{"formula": "elementary step CH₃O* + * → CH₃* + O* on RuAl(100) with Al termination", "xc": "RPBE//rev-vdW-DF2", "activation barrier from the adsorbed reactant [eV]": 1.76}
{"formula": "the reaction CCHC* → CCC* + H* on Al-terminated Al3Ti(110)", "xc": "rev-vdW-DF2", "remark": "this method missed its lab check", "activation barrier from the adsorbed reactant [eV]": 1.43}
{"formula": "the reaction SiHF* → SiH* + F* on Si-terminated NbSi2(10-12)", "xc": "r2SCAN+rVV10//rev-vdW-DF2", "remark": "the same calculation in rev-vdW-DF2 missed its lab check; the surface itself rearranges", "activation barrier from the adsorbed reactant [eV]": 0.76}
{"formula": "reaction Cu(hfac)(vtms)* → Cu(vtms)* + hfac* on Al-terminated θ-CuAl2(001) precovered with 21.9 Cu per nm²", "case": "1.83 nm² cell, hfac: hexafluoroacetylacetonate, vtms: vinyltrimethylsilane, SiC5H12", "xc": "r2SCAN+rVV10//rev-vdW-DF2", "remark": "the same calculation in rev-vdW-DF2 missed its lab check on clean surfaces' barriers; the surface itself rearranges; the layer rearranges into a lower form than its reference; it may split as it lands; the saddle has no imaginary mode on a rigid slab; counts from the reactant's rearranged layer; the layer is metastable", "activation barrier from the adsorbed reactant [eV]": 0.16}
{"formula": "reaction Ti(N(CH3)2)Cp(NH)* → TiCp(NH)* + N(CH3)2* on N/Ti-terminated TiN(100)", "xc": "optB88-vdW//rev-vdW-DF2", "remark": "the same calculation in rev-vdW-DF2 missed its lab check", "activation barrier from the adsorbed reactant [eV]": 1.77}
{"formula": "dissociation step *Ru(CO)₂ → *Ru(CO) + *CO on O/Ru(0001) with 11.8 O atoms per nm² already on the surface", "case": "cell cross-section 1.02 nm^2", "xc": "r2SCAN+rVV10//rev-vdW-DF2", "remark": "the same calculation in rev-vdW-DF2 missed its lab check on clean surfaces' barriers; the barrier may be too high, as the path starts above the reactants' lowest state; the saddle has no imaginary mode on a rigid slab; the barrier may be too low, as DFT didn't follow the whole path", "activation barrier from the adsorbed reactant [eV]": 0.79, "reverse activation barrier from the separately adsorbed products [eV]": 0.81, "energy of the transition state less that on the clean surface, both relative to the gas [eV]": 1.70}
{"formula": "CH₃CCH* → CH₃CC* + H* on Co(0001)", "xc": "r2SCAN+rVV10//rev-vdW-DF2", "remark": "the same calculation in rev-vdW-DF2 missed its lab check", "activation barrier from the adsorbed reactant [eV]": 1.13, "energy of the transition state relative to the gas-phase reactant [eV]": -1.86}
{"formula": "SiH₂CH₃* → SiHCH₃* + H* on W(110)", "xc": "r2SCAN+rVV10//rev-vdW-DF2", "remark": "the same calculation in rev-vdW-DF2 missed its lab check", "activation barrier from the adsorbed reactant [eV]": 0.04}